DFT results

With GGA-PBE, we obtain for a sheet of niobium disulfide (ε_biax = -1.5% in plane) a DOS within ~0.2 eV of EF of 0.583 states/eV per atom.

With r²SCAN, we obtain for Heusler AlMn₂V in Fm3̄m (remark: doubtful) a DOS within ~0.2 eV of EF of 0.398 states/eV per atom, an average vF of 4.431 10⁵ m/s, a DOS spin polarization near EF of 17.48 %, a Hill shear modulus of 82.07 GPa, an isotropic Young's modulus in the Voigt–Reuss–Hill (VRH) scheme of 195.6 GPa and a stiffness matrix element C11 of 170.2 GPa.

Calculations on Mg2Ni3P in R-3m (+1.5% uniaxial strain along [0001], other dimensions held) with PW91 yield a DOS within ~0.2 eV of EF of 0.522 states/eV per atom.

Calculations on Cl₂Sb₂ScTa in P2/m (at 6 GPa) with GGA-PBE yield a DOS within ~0.2 eV of EF of 0.491 states/eV per atom.

Calculations on SnTe₄W in P6̄m2 with vdW-DF-cx yield a DOS within ~0.2 eV of EF of 0.425 states/eV per atom.

Calculations on GeRu in P6₃/mmc (relaxed from the NiAs structure type) with r²SCAN yield a DOS within ~0.2 eV of EF of 0.529 states/eV per atom and an E − E(P213) of 130.2 meV atom⁻¹.

Calculations on La₂O₆ScTi in P4/mmm (at 6 GPa) with GGA-PBE yield a DOS within ~0.2 eV of EF of 0.479 states/eV per atom and a DOS spin polarization near EF of 9.17 %.

With rev-vdW-DF2, we obtain for As₃B₂In in Fmm2 (remark: doubtful) a DOS within ~0.2 eV of EF of 0.095 states/eV per atom.

With LDA (VWN), we obtain for AuMn₂O₄V in Pmmm a DOS within ~0.2 eV of EF of 0.512 states/eV per atom, a DOS spin polarization near EF of 38.91 % and a maximum local spin moment of 4.124 Bohr magnetons.

With GGA-PBEsol, we obtain for InGa2AlSe6 in R3 (-3% uniaxial strain along [0001], other dimensions held) (remark: doubtful: the k-mesh, or the interpolation on it, may be too coarse) a DOS within ~0.2 eV of EF of 0.010 states/eV per atom.

With WC, we obtain for iron in Fm3̄m a DOS within ~0.2 eV of EF of 1.548 states/eV per atom and an average vF of 3.899 10⁵ m/s.

Calculations on C₄GeSi₃Sn₂ in P3m1 (-1.5% (0001) biaxial strain) with LAK yield a DOS within ~0.2 eV of EF of 0.141 states/eV per atom.

With RPBE, we obtain for CN₃Nb₂Ti₂ in Pmmm (+2% (100) biaxial strain, out-of-plane dimension fixed) (remark: doubtful: the k-mesh, or the interpolation on it, may be too coarse) a DOS within ~0.2 eV of EF of 0.418 states/eV per atom.

With GGA-PBE, we obtain for Si₄TaW₂Zr in Pm a DOS within ~0.2 eV of EF of 0.616 states/eV per atom.

With r²SCAN, we obtain for Ta3Ge2Si4 in C2 a DOS within ~0.2 eV of EF of 0.341 states/eV per atom.

With TPSS, we obtain for ordered Zr₀.₅Ti₀.₅Si in P2₁/m (+1% (010) biaxial strain) a DOS within ~0.2 eV of EF of 0.320 states/eV per atom.

Calculations on Ge₂Ni₃PdSi₂ in Pm (+0.8% (100) biaxial strain) with r²SCAN yield a DOS within ~0.2 eV of EF of 0.267 states/eV per atom.

With AM05, we obtain for CMoN₂Ta₂ in Amm2 a DOS within ~0.2 eV of EF of 0.179 states/eV per atom.

With GGA-PBE, we obtain for C₅Nb₂Zr₃ in I4/mmm (cell parameters taken from Ta₃Nb₂C₅) a DOS within ~0.2 eV of EF of 0.282 states/eV per atom.

Calculations on Mo₃N₄Zr in P3̄m1 (at 12 GPa) with DFT-LDA yield a DOS within ~0.2 eV of EF of 0.367 states/eV per atom.

Calculations on C54 titanium disilicide (+2% (001) biaxial strain) with BLYP yield a DOS within ~0.2 eV of EF of 0.377 states/eV per atom, a strain energy per atom of 8.574 meV atom⁻¹ and a mean biaxial stress (tension positive) of 4.211 GPa.

Calculations on fluorite-type Al₂Cu (-1.5% (001) biaxial strain) with SCAN yield a DOS within ~0.2 eV of EF of 0.267 states/eV per atom and an average vF of 11.80 10⁵ m/s.

Calculations on NiRu in R3̄m with GGA-PBE yield a DOS within ~0.2 eV of EF of 1.327 states/eV per atom and an average vF of 3.634 10⁵ m/s.

With GGA-PBE, we obtain for Au₂Sn in P6₃/mmc (cell parameters taken from Au₂Ag) a DOS within ~0.2 eV of EF of 0.300 states/eV per atom.